First-principles data

At the a mean-field microkinetic model on rev-vdW-DF2 (worse than guessing on published processes) level, thermal ALD of Mo on Mo(110) from MoO2Cl2, then O2, then CH3OH (doses: 10 Pa for 2 s then 100 Pa for 10 s then 100 Pa for 10 s, with 5 s purges) (remark: this model missed its lab check; saturation is unsure, as dense layers rebuild the surface; no growth of Mo, with solid MoO2 favoured; that may be false, as this functional puts deposition too far uphill) shows a net per-cycle Mo growth at 100 °C of 0.00 atoms/nm², a net per-cycle Mo growth at 200 °C of 0.00 atoms/nm², a net per-cycle Mo growth at 300 °C of 0.00 atoms/nm² and a net per-cycle Mo growth at 400 °C of 0.00 atoms/nm².